Calculated properties

Measurements on undoped Ag2MnSnS4 (monoclinic) find a band gap of 2.0 eV. Sb on the Sn site in Ag2MnSnS4 in I-4, tetragonal (1 out of 4) was studied in optPBE-vdW (remark: doubtful), where its calculated max. energy gap near EF equals 0.261 eV.
Cu5NiSe8 in F-43m was studied in PBEsol, where its formation energy from the elements equals -0.08 eV per atom.
A neutral Ga vacancy (4-fold site) in ScInGa2O6 in Cm (30-atom cell, from the pure elements) was studied in r2SCAN, where its E_f equals 9.31 eV.
LaAgPb(11-20) surface in P6_3mc, hexagonal (4.9 Å thick film) was studied in LDA, where its IP equals 4.16 eV.